DFT results

DFT (PBE) run on CsRbAu2Se2 (Amm2), (010) slab, t_film = 3.6 Å finished: mean nearest-neighbour distance = 2.791 Å, slab thickness between the outermost nuclei = 0.000 Å, shortest interatomic distance = 2.471 Å
SevenNet-0 (machine-learned potential) run on HfZr2Si3O12 (P2) finished: transverse sound velocity vt of the polycrystalline aggregate = 2.618 km s⁻¹, elastic-constant Debye temperature TD = 341.4 K
DFT-LDA run on SiSn (P3m1), As substituting for Sn (next to 3 Si and 1 Sn), 1 in 12 finished: density of states within about 0.4 eV of the Fermi energy = 0.265 states/eV per atom
DFT-LDA run on In (I-43m), Mg substituting for In (site 1 of 4), 1 in 29 (remark: doubtful: it includes the strain energy of another functional's geometry) finished: energy of substitution = -0.11 eV
DFT-LDA run on MoN (molybdenum mononitride) (P6_3/mmc), manganese-on-molybdenum substitution (site 1 of 2), 25% Mn doping finished: density of states within about 0.4 eV of the Fermi energy = 0.494 states/eV per atom, spin polarization around the Fermi energy = 20.40 %, total spin magnetic moment of the cell = 2.036 Bohr magnetons, maximum spin magnetic moment on a single atom = 1.892 Bohr magnetons
DFT (PBE) run on CaMg7Si4 (P-43m) finished: bulk modulus B0 = 51 GPa
PBE+D3(BJ) run on Sb2Te3 (antimony(III) telluride) (R-3m), ultrathin sheet, 1 layer thick finished: ionization potential (IP) = 4.89 eV
DFT (PBE) run on Nb2WMo (Cmm2), (010) surface, 4.6 Å film finished: electron work function = 4.45 eV
optB88-vdW run on TaSnSe2S2 (Pm), ultrathin sheet, number of layers: 2 finished: calculated band gap = 0.00 eV
DFT (PBEsol) run on chalcopyrite cadmium germanium arsenide (I-42d), (110) slab, t_film = 4.2 Å finished: ionization potential (IP) = 5.36 eV
r2SCAN+rVV10 run on TaNbC2 (P-6m2) finished: density of states within about 0.4 eV of the Fermi energy = 0.392 states/eV per atom
PBE+D3(BJ) run on GaTeCl (Pnnm) finished: ΔEf = -0.75 eV/atom
LDA (VWN) run on WS2 (tungsten disulphide) (P6_3/mmc), ultrathin sheet, 1 layer thick finished: reciprocal of the direction-averaged inverse hole effective mass = 0.418 m_e
DFT (PBE) run on TaNbN2 (P-6m2), (11-20) slab, t_film = 7.3 Å finished: electron work function = 4.22 eV
PBE+D3(BJ) run on ZrTi2SnS8 (C2/m), chlorine-on-sulfur substitution (site 4 of 4), 12.5% Cl doping finished: density of states within about 0.4 eV of the Fermi energy = 0.291 states/eV per atom
DFT (PBEsol) run on PdNi (R-3m), (11-20) slab, t_film = 5.3 Å finished: magnetic moment = 0.57 μB/atom